DFT (LDA) gives KSbO2 (C2/c, No. 15) a computed energy gap of 1.74 eV.
DFT-HSE06 predicts that W3Cr5 (P4/mmm, No. 123) (lattice parameters set to V3Cr5 values) has a computed energy gap of 0.00 eV.
DFT-HSE06 gives In2SeCl4 (I4/mmm, No. 139) a computed energy gap of 2.58 eV.
HSE12s+SOC predicts that La2Ru4ZnSi3 (P-4m2, No. 115) has a computed energy gap of 0.00 eV.